formula  symmetry  system  functional  remark  lattice thermal conductivity at 300 K (1e17 defects/cm³) [W/(m K)]  lattice thermal conductivity at 300 K (1e18 defects/cm³) [W/(m K)]  lattice thermal conductivity at 300 K (1e19 defects/cm³) [W/(m K)]  lattice thermal conductivity at 300 K (1e20 defects/cm³) [W/(m K)]  lattice thermal conductivity at 300 K (1e21 defects/cm³) [W/(m K)]
3C-CSi  No. 216  Pt-for-Si substitution (Pt_Si), +1 charge state with 1 unpaired e⁻, excluding scattering by free carriers  r2SCAN + T-matrix and Boltzmann transport  this method missed its lab check on dopants that give free carriers; the defect's scattering is probably a little low; leaves out scattering by the defect's spin or reorientation; rough, as its electronic state depends on the k-points; sensitive to a small gap between the defect's levels  479  398  249  89.2  17.5